{"formula": "LaAgCdP2", "sg": "P3m1", "case": "gap: HSE06, wavelength: 589, thickness: 500", "xc": "r²SCAN", "calculated Kane energy parameter of the lowest vertical band-to-band transition [eV]": 1.88}
{"formula": "YAgCdP2", "sg": "P3m1", "case": "gap: HSE06, wavelength: 589, thickness: 500", "xc": "r²SCAN", "calculated Kane energy parameter of the lowest vertical band-to-band transition [eV]": 2.23}